- InGaZnO4 in the amorphous state, Zn atom (neighbours O at 1.97, 2.06, 2.07, 2.15 and 2.30 Å; H at 2.00 Å; nearest metal Zn at 2.73 Å; 2.0 Å from the defect) at interstitial H (charge 0; as H on metal; nearest metals Zn at 1.7 Å, Zn at 2.0 Å, Ga at 2.7 Å, Zn at 2.9 Å and In at 3.2 Å): LAK on r²SCAN geometries (remark: a learned potential made the glass; this form is never the stable one in HSE06) s contribution to the local spin moment in the PAW sphere -0.004 electrons, atomic p spin population (PAW sphere) 0.001 electrons, spin-up minus spin-down d occupation in the atom's PAW sphere 0.025 electrons
- amorphous In-Ga oxide (In:Ga = 1:5), Ga atom (neighbours O at 1.87, 1.88, 1.91, 1.91 and 2.09 Å; nearest metal Ga at 2.86 Å; 4.74 Å from the defect) at an O vacancy holding one H (charge 0; as H on metal; the missing O was bonded to 3 Ga; nearest metals Ga at 1.9 Å, Ga at 1.9 Å, Ga at 2.0 Å, Ga at 3.1 Å and Ga at 3.6 Å): r2SCAN meta-GGA (remark: a learned potential made the glass; this form is never the stable one in HSE06) s contribution to the local spin moment in the PAW sphere 0.004 electrons, atomic p spin population (PAW sphere) 0.001 electrons, spin-up minus spin-down d occupation in the atom's PAW sphere 0.001 electrons
- amorphous In-Ga-Zn-O (In:Ga:Zn = 2:1:1), In atom (neighbours O at 2.11, 2.13, 2.14, 2.21 and 2.27 Å; nearest metal Ga at 3.29 Å; 4.88 Å from the defect) at an O vacancy (charge +1; the missing O was bonded to 4 In; nearest metals In at 1.9 Å, In at 2.3 Å, In at 2.5 Å, In at 2.7 Å and In at 3.6 Å): HSE06 on r²SCAN geometries (remark: a learned potential made the glass; this form is never the stable one in HSE06) s contribution to the local spin moment in the PAW sphere 0.002 electrons, atomic p spin population (PAW sphere) 0.001 electrons, spin-up minus spin-down d occupation in the atom's PAW sphere 0.000 electrons
- amorphous In-Ga-Zn-O (In:Ga:Zn = 1:3:6), In atom (neighbours O at 2.06, 2.08, 2.14, 2.23, 2.30 and 2.32 Å; nearest metal Zn at 3.01 Å; 4.32 Å from the defect) at an O vacancy holding two H (charge +1; as two H on metals; the missing O was bonded to 4 Zn; nearest metals Zn at 1.8 Å, Zn at 2.1 Å, Zn at 2.5 Å, Zn at 2.8 Å and Ga at 3.4 Å): LAK on r²SCAN geometries (remark: a learned potential made the glass; the structure isn't a minimum in HSE06; this form is never the stable one in HSE06) s contribution to the local spin moment in the PAW sphere -0.003 electrons, atomic p spin population (PAW sphere) -0.001 electrons, spin-up minus spin-down d occupation in the atom's PAW sphere 0.003 electrons
- a-GaZnO (Ga:Zn = 5:1), H atom (neighbours Ga at 1.71 Å (which has 3 O), Ga at 1.78 Å (4 O); nearest O at 2.44 and 2.48 Å) at an O vacancy holding one H (charge 0; as H on metal; the missing O was bonded to 3 Ga; nearest metals Ga at 1.6 Å, Ga at 1.8 Å, Ga at 2.0 Å, Ga at 3.5 Å and Ga at 3.5 Å): HSE06 on r²SCAN geometries (remark: a learned potential made the glass; the structure isn't a minimum in HSE06; this form is never the stable one in HSE06) s contribution to the local spin moment in the PAW sphere 0.066 electrons
- amorphous In-Ga-Zn-O (In:Ga:Zn = 1:3:2), O atom (neighbours Zn at 1.93 Å (which has 4 O), In at 2.10 Å (5 O), In at 2.20 Å (6 O); 2.71 Å from the defect) at an O vacancy (charge +1; the missing O was bonded to 1 In, 1 Ga and 1 Zn; nearest metals In at 2.3 Å, Zn at 2.3 Å, Ga at 2.6 Å, Zn at 3.2 Å and Ga at 3.6 Å): HSE06 on r²SCAN geometries (remark: a learned potential made the glass; it may ionize in a larger cell; this form is never the stable one in HSE06) s contribution to the local spin moment in the PAW sphere 0.008 electrons, atomic p spin population (PAW sphere) 0.058 electrons
- a-GaZnO (Ga:Zn = 2:1), Ga atom (neighbours O at 1.82, 1.84 and 1.93 Å; H at 1.60 Å; nearest metal Ga at 2.71 Å; 1.6 Å from the defect) at an O vacancy holding one H (charge 0; as H on metal; the missing O was bonded to 3 Ga; nearest metals Ga at 1.6 Å, Ga at 2.1 Å, Ga at 2.1 Å, Zn at 3.4 Å and Ga at 3.5 Å): HSE06 on r²SCAN geometries (remark: a learned potential made the glass; this form is never the stable one in HSE06) s contribution to the local spin moment in the PAW sphere 0.039 electrons, atomic p spin population (PAW sphere) 0.043 electrons, spin-up minus spin-down d occupation in the atom's PAW sphere 0.004 electrons
- amorphous In-Ga-Zn oxide (In:Ga:Zn = 2:3:1), H atom (neighbours In at 1.98 Å (which has 5 O), In at 2.00 Å (5 O); nearest O at 2.46 and 2.60 Å) at an O vacancy holding one H (charge 0; as H on metal; the missing O was bonded to 1 In and 2 Ga; nearest metals Ga at 1.8 Å, Ga at 1.9 Å, In at 2.2 Å, Ga at 3.5 Å and Ga at 3.8 Å): LAK on r²SCAN geometries (remark: a learned potential made the glass; this form is never the stable one in HSE06) s contribution to the local spin moment in the PAW sphere 0.019 electrons
- a-GaZnO (Ga:Zn = 1:5), Zn atom (neighbours O at 1.96, 1.97, 1.99 and 2.07 Å; H at 1.73 Å; nearest metal Zn at 2.93 Å; 1.73 Å from the defect) at interstitial H (charge 0; as H on metal; nearest metals Zn at 1.7 Å, Zn at 1.8 Å, Zn at 2.4 Å, Zn at 2.7 Å and Zn at 3.4 Å): LAK on r²SCAN geometries (remark: a learned potential made the glass; the structure isn't a minimum in HSE06; this form is never the stable one in HSE06) s contribution to the local spin moment in the PAW sphere -0.014 electrons, atomic p spin population (PAW sphere) -0.005 electrons, spin-up minus spin-down d occupation in the atom's PAW sphere 0.101 electrons
- amorphous In-Ga-Zn-O (In:Ga:Zn = 1:1:2), In atom (neighbours O at 2.05, 2.12, 2.19, 2.22, 2.26 and 2.35 Å; nearest metal Zn at 3.02 Å; 4.73 Å from the defect) at an O vacancy (charge +1; the missing O was bonded to 2 In and 2 Zn; nearest metals Zn at 1.9 Å, In at 2.0 Å, In at 2.5 Å, Zn at 3.0 Å and Ga at 3.4 Å): r2SCAN meta-GGA (remark: a learned potential made the glass; this form is never the stable one in HSE06) s contribution to the local spin moment in the PAW sphere 0.003 electrons, atomic p spin population (PAW sphere) 0.001 electrons, spin-up minus spin-down d occupation in the atom's PAW sphere 0.001 electrons